We ran hybrid DFT (HSE06) on a Mg–Si defect pair (Mg_Al–Si_Al) in alpha-aluminum oxide (charge +1, spin 1/2, about C1 symmetry, nucleus: O with 3 Al at 1.85 to 1.92 Å and 1 Mg at 2.09 Å, 2.68 Å from the atom with the most spin) and found that its ¹⁷O A_iso is -2.67 MHz, its anisotropic ¹⁷O hyperfine coupling constant b (A∥ = a + 2b) is -4.56 MHz, its ¹⁷O quadrupole coupling constant is 3.09 MHz, its η is 0.18, its integrated spin magnetization in the atom's Voronoi volume is 0.024 electrons and its l = 0 projected spin population in the atom's PAW sphere is 0.001 electrons.
We ran DD-PBE0 on HSE06 geometries on F on O's site next to Mg on Ti's site in tetragonal SrTiO3 in I4/mcm (charge 0, spin 1/2, on the O site with 4 Sr and 2 Ti at a mean 2.49 Å, about C1 symmetry, nucleus: O with 2 Ti at 1.92 to 2.07 Å and 2 Sr at 2.62 to 2.72 Å, 2.57 Å from the atom with the most spin) (remark: this charge is never the stable one; some of the distortion may be the host's own) and found that its ¹⁷O A_iso is -16.4 MHz, its anisotropic ¹⁷O hyperfine coupling constant b (A∥ = a + 2b) is -26.0 MHz, its ¹⁷O quadrupole coupling constant is -2.85 MHz and its integrated spin magnetization in the atom's Voronoi volume is 0.159 electrons.
When Ru at the Ti position in rutile titanium dioxide in #136 (charge +3, spin 1/2, about Cs symmetry, nucleus: O with 1 Ru at 1.74 Å and 2 Ti at 2.19 to 2.20 Å, 1.74 Å from the atom with the most spin) is calculated with PBEsol on HSE06 geometries, the ¹⁷O A_iso is 0.23 MHz, the anisotropic ¹⁷O hyperfine coupling constant b (A∥ = a + 2b) is -0.67 MHz, the ¹⁷O quadrupole coupling constant is -2.44 MHz and the integrated spin magnetization in the atom's Voronoi volume is -0.014 electrons.
When Os at the Zr position in monoclinic zirconium dioxide in #14 (charge -1, spin 1/2, about C1 symmetry, nucleus: O with 3 Zr at 2.14 to 2.28 Å and 1 Os at 2.16 Å, 2.16 Å from the atom with the most spin) is calculated with DD-PBE0 on HSE06 geometries, the ¹⁷O A_iso is -8.60 MHz, the anisotropic ¹⁷O hyperfine coupling constant b (A∥ = a + 2b) is -3.95 MHz, the ¹⁷O quadrupole coupling constant is -2.54 MHz and the integrated spin magnetization in the atom's Voronoi volume is 0.023 electrons.
When Be at the In position in c-indium(III) oxide (charge +1, spin 1, on the In site with 6 O at a mean 2.19 Å, about C1 symmetry, nucleus: O with 3 In at 2.14 to 2.27 Å, with the most spin, mean of 2 alike) is calculated with hybrid DFT (HSE06) (remark: a lower, rearranged state exists), the ¹⁷O A_iso is -25.3 MHz, the anisotropic ¹⁷O hyperfine coupling constant b (A∥ = a + 2b) is -63.8 MHz, the ¹⁷O quadrupole coupling constant is -13.0 MHz, the η is 0.07, the integrated spin magnetization in the atom's Voronoi volume is 0.862 electrons and the l = 0 projected spin population in the atom's PAW sphere is 0.013 electrons.
When a Nb–Si defect pair (Nb_Hf–Si_Hf) in monoclinic hafnia in #14 (charge -2, spin 1/2, about C1 symmetry, nucleus: O with 3 Hf at 2.07 to 2.15 Å, 6.22 Å from the atom with the most spin) is calculated with r²SCAN on HSE06 geometries (remark: may be spin-contaminated; in a test radical the isotropic part was over 25% off the all-electron value), the ¹⁷O A_iso is 29.7 MHz and the anisotropic ¹⁷O hyperfine coupling constant b (A∥ = a + 2b) is 3.82 MHz.
When Zn at the La position in A-lanthana (charge -2, spin 1/2, about Cs symmetry, nucleus: O with 5 La at 2.38 to 2.90 Å, 3.13 Å from the atom with the most spin, mean of 3 alike) is calculated with DD-PBE0 on HSE06 geometries (remark: this charge is never the stable one), the ¹⁷O A_iso is -22.2 MHz, the anisotropic ¹⁷O hyperfine coupling constant b (A∥ = a + 2b) is -3.81 MHz, the ¹⁷O quadrupole coupling constant is 1.43 MHz and the integrated spin magnetization in the atom's Voronoi volume is 0.045 electrons.
We ran hybrid DFT (HSE06) on Ir at the Zn position in zincite (zinc oxide) (charge 0, spin 3/2, about C3v symmetry, nucleus: O with 4 Zn at 1.96 to 1.98 Å, 4.94 Å from the atom with the most spin, mean of 3 alike) and found that its ¹⁷O A_iso is -0.95 MHz, its anisotropic ¹⁷O hyperfine coupling constant b (A∥ = a + 2b) is -0.17 MHz, its ¹⁷O quadrupole coupling constant is 0.34 MHz, its η is 0.02, its integrated spin magnetization in the atom's Voronoi volume is 0.002 electrons and its PAW-sphere p spin population of the atom is 0.001 electrons.